Computed values

formula & space group & method & remark & E$_{f}$ [eV/atom] \\
\hline
PbZnS$_{2}$ & P3m1, No. 156 & r²SCAN & - & -0.66 \\
SiIn & I-4m2 & r²SCAN+D3(BJ) & doubtful: it includes the strain energy of another functional's geometry & 0.44 \\